[r2SCAN on r2SCAN+rVV10 geometries] adsorbate-free Ru (0001) facet, O atom (bonded to C and Si) of intact adsorbed (3-aminopropyl)triethoxysilane, surface coverage 0.63 nm⁻²: Bader charge of O (ground state) = -1.40 e
[r²SCAN] non-crystalline In–Ga–Zn oxide with [In]:[Ga]:[Zn] = 1:2:1, O atom (bonded to 1 In, 2 Ga and 1 Zn; to 1 In and 2 Ga without the defect; 3.66 Å from the defect) at an O vacancy (charge +2; the missing O was bonded to 2 Ga and 2 Zn; nearest metals Ga at 2.1 Å, Zn at 2.2 Å, Zn at 2.5 Å, Ga at 2.6 Å and Ga at 3.4 Å) (remark: not checked against measurements; a learned potential made the glass; without the cell's charged background, about 0.2 eV higher per unit of positive charge; with the core hole its sign may differ): initial-state O 1s binding-energy shift (relative to its element's mean in the defect-free film) = 0.84 eV, initial-state O 1s binding-energy shift (relative to the same atom without the defect) = 0.61 eV
[r2SCAN (VASP)] cubic indium monoantimonide (InSb) (F-43m), O_Sb at the (111) intrinsic stacking fault, charge state +1, relative to its bulk site on the lower-energy side of the polar fault (remark: not checked against measurements; the reference site may not be converged; uncertain by about 0.005 eV from the potential step across the fault): site energy (0.5 Å from the fault's middle towards the anion face, in hexagonal stacking) = -0.052 eV, site energy (3.3 Å from the fault's middle towards the cation face, in hexagonal stacking) = -0.036 eV, site energy (4.3 Å from the fault's middle towards the anion face, in cubic stacking) = 0.014 eV, site energy (7.1 Å from the fault's middle towards the cation face, in cubic stacking) = 0.016 eV
[r²SCAN] monoclinic zirconium(IV) oxide, Sr-for-Zr substitution next to an interstitial F atom, charge state -3 (remark: such values missed their lab check, which had only other elements): initial-state Zr 3d binding-energy shift from the perfect crystal (one atom 2.8 Å from the defect's centre) = -0.56 eV, initial-state Zr 3d binding-energy shift from the perfect crystal (one atom 3.2 Å from the defect's centre) = -0.29 eV, initial-state Zr 3d binding-energy shift from the perfect crystal (one atom 3.8 Å from the defect's centre) = -0.41 eV
[HSE06 on r2SCAN+rVV10 geometries] HfO2:Ti (Pca2₁, Ti on 6.25% of cation sites), Hf30Ti2O64 SQS supercell, one configuration, matched to the polar phase's (001) plane at 0% biaxial strain, own lowest-energy orientation (remark: not checked against measurements): calculated band gap (counting any defect levels) = 4.7 eV
[RPBE//rev-vdW-DF2] the reaction Hf(NH3)CpCl3* → Hf(NH3)CpCl2* + Cl* on Hf/N-terminated HfN(100) (remark: an adsorbate's ring lies on the surface, and has nearly left its metal): activation barrier from the adsorbed reactant = 0.65 eV
[r2SCAN+rVV10] organosilicate glass (SiCOH) with CH2 as a quarter of its bridges (modelled as Si32C16O48H32), one HF molecule, at one cell's bottleneck, in a ring of 8 Si, 2 C and 6 O atoms, centred 2.17 Å from the nearest atom of the undisturbed glass, closest contact H to O 1.57 Å (remark: the glass is a bond-switching model): length of the hop over the barrier = 4.1 Å, largest net move of an atom of the glass in the hop over the barrier = 0.1 Å, barrier of that single hop from its shallower side (at coarser settings) = 0.47 eV, barrier of that single hop from its deeper side (at coarser settings) = 0.47 eV
[LAK on r2SCAN geometries] amorphous Ga-Zn oxide (Ga:Zn = 2:1), Ga atom (bonded to 4 O; 3.06 Å from the defect) at an O vacancy holding one H (charge +1; as H on metal; the missing O was bonded to 2 Ga and 1 Zn; nearest metals Ga at 1.6 Å, Zn at 2.4 Å, Ga at 2.4 Å, Ga at 3.1 Å and Ga at 3.1 Å) (remark: such values missed their lab check; a learned potential made the glass): quadrupole coupling C_Q of ⁷¹Ga = 9.7 MHz
[r2SCAN+rVV10//rev-vdW-DF2] the reaction MoCp2* → Mo(cyclo[CCHCHCHCH])(Cp)* + H* on Si-terminated Mo5Si3(110) (remark: the same calculation in rev-vdW-DF2 missed its lab check): activation barrier from the adsorbed reactant = 0.35 eV
[HSE06 on r2SCAN geometries] In-Zn-O in the amorphous phase (In:Zn at. ratio 2:1), Zn atom (bonded to 4 O; 3.42 Å from the defect) at interstitial H (charge +1; as a hydroxyl; nearest metals Zn at 2.4 Å, Zn at 2.5 Å, In at 2.6 Å, Zn at 2.6 Å and Zn at 3.0 Å) (remark: such values missed their lab check; a learned potential made the glass): quadrupole coupling C_Q of ⁶⁷Zn = -10.9 MHz
[HSE06] zinc-blende GaSb (F-43m), Cd on Ga's site: distance from the Cd atom to its nearest neighbour, Sb (charge 0) = 2.72 Å, displacement of the Cd atom from the lattice site (charge 0) = 0.00 Å, distance from the Cd atom to its nearest neighbour, Sb (charge -1) = 2.71 Å, displacement of the Cd atom from the lattice site (charge -1) = 0.01 Å
[HSE06] Zn on Si's site near the interface of amorphous SiO2 on amorphous InGaZnO4, 0.5 Å into the amorphous SiO2 from interface 2, at a site bonded to 4 O (remark: one site in one model; includes a wider rearrangement of the stack; involves a charge at which the stack's own anions bond to each other; not converged with the cell's size; this method missed its lab check; includes rebonding): mass-weighted displacement ΔQ between the charge states (0/-1) = 32.6 amu^½ Å